Computed values

Calculations on the GaInAg2O4 (10-10) surface (P-3m1) with r2SCAN yield an E_vac − E_VBM of 5.63 eV.